First-principles data

Calculations on trigonal SiBi4Te7 [P-3m1] (under 2 GPa) with SCAN yield a calculated direct gap Eg,dir of 0.327 eV.
Calculations on antifluorite Mg2C (under uniaxial strain of +1% in the [111] direction) with HSE06 yield a calculated direct gap Eg,dir of 2.301 eV, an E_strain of 0.626 meV/atom and a uniaxial stress σ (positive in tension) of 1.485 GPa.
With LDA (VWN), we obtain for Sr2CoVO6 [Fm-3m] (remark: doubtful: the gap is so narrow that the bands may be crossed or inverted) a calculated direct gap Eg,dir of 0.078 eV.
Calculations on orthorhombic AgAsF4 [Pmn2_1] (in the unit cell of AgSbF4) with PBEsol yield a calculated direct gap Eg,dir of 1.917 eV.
Calculations on wolframite-type VInO4 ((001)-plane biaxial strain: +2.4%, cell clamped out of plane) with AM05 yield a calculated direct gap Eg,dir of 1.607 eV.
Calculations on tetragonal Sr2OTe [P4/nmm] (under 4 GPa) with evGW0@r2SCAN yield a calculated direct gap Eg,dir of 3.237 eV and a median of the optical transition energies of 7.360 eV.
Calculations on monoclinic Ga2SeSTe [Cc] (strained +1.5% in shear between [010] and [001]) with HSE06 yield a calculated direct gap Eg,dir of 2.852 eV, a hole conductivity effective mass (directional harmonic mean) of 0.573 m_0 and a median of the optical transition energies of 5.995 eV.
With PBE0, we obtain for tetragonal AuCuRb2Cl2Br4 [I4/mmm] (under 0.5 GPa) a calculated direct gap Eg,dir of 1.704 eV.